reaction NH3* → NH2* + H* on Ru(0001) precovered with 1.3 chd per nm², 1.59 nm² cell, chd: 1,3-cyclohexadiene
functional: harmonic transition-state theory on RPBE//rev-vdW-DF2
remark: the search may have missed a lower arrangement of the layer
lg(k_fwd/s⁻¹) at 200 °C: 1.0
lg(k_fwd/s⁻¹) at 300 °C: 3.1
lg(k_fwd/s⁻¹) at 400 °C: 4.6
300 °C reverse rate constant per site at unit coverages, log10(k/s⁻¹): 2.4

ligand dissociation MoO(acac)* → acac* + MoO* on the (111) facet of Mo, acac: acetylacetonate
functional: harmonic transition-state theory on r2SCAN+rVV10//rev-vdW-DF2
remark: the same calculation in rev-vdW-DF2 missed its lab check on barriers; only an estimate, as no saddle converged
lg(k_fwd/s⁻¹) at 200 °C: 0.6
lg(k_fwd/s⁻¹) at 300 °C: 2.9
lg(k_fwd/s⁻¹) at 400 °C: 4.5
300 °C reverse rate constant per site at unit coverages, log10(k/s⁻¹): 2.5